Computed values

| Crystal | Space group | Method | Result |
|---|---|---|---|
| Ra2HgSn | Fm-3m | DFT (r2SCAN) | electron DOS effective mass 0.76 mₑ; conduction band effective density of states Nc at room temperature 1.6e+19 cm⁻³; energy separation between the two lowest conduction bands 0.96 eV; hole effective mass mp* 0.77 mₑ; hole DOS effective mass 2.6 mₑ; NV (300 K) 1e+20 cm⁻³ |
| trigonal NaTlTiF6 | P312 | DFT (r2SCAN) | electron DOS effective mass 28 mₑ; conduction band effective density of states Nc at room temperature 3.7e+21 cm⁻³; energy separation between the two lowest conduction bands 0.00 eV; hole effective mass mp* 1.5 mₑ; hole DOS effective mass 1.5 mₑ; NV (300 K) 4.5e+19 cm⁻³ |
| orthorhombic FrAgPuSe3 | Cmcm | r²SCAN+rVV10 | electron DOS effective mass 7.2 mₑ; conduction band effective density of states Nc at room temperature 4.9e+20 cm⁻³; separation between the lowest conduction band and the next one of the same spin 0.00 eV; hole effective mass mp* 1.9 mₑ; hole DOS effective mass 2.9 mₑ; NV (300 K) 1.3e+20 cm⁻³ |
| KVOF3 | Pnma | r²SCAN+U | electron DOS effective mass 25 mₑ; conduction band effective density of states Nc at room temperature 3.1e+21 cm⁻³; separation between the lowest conduction band and the next one of the same spin 0.00 eV; hole DOS effective mass 34 mₑ; NV (300 K) 5e+21 cm⁻³; VB1–VB2 splitting in the spin channel of the VBM 0.00 eV |